{"compound": "H interstitial near the amorphous ZrO₂/amorphous Al₂O₃ interface", "system": "2.7 Å into the amorphous Al2O3 from interface 1, bonded to 1 O at charge +1, bonded to 1 Al at charge -1", "method": "DFT-HSE06", "remark": "one site in one model; shallow levels aren't counted", "stable charge state q at E_F = E_V (amorphous ZrO₂) [e]": 1, "stable charge state with the Fermi level at the conduction band minimum of a-ZrO₂ [e]": -1}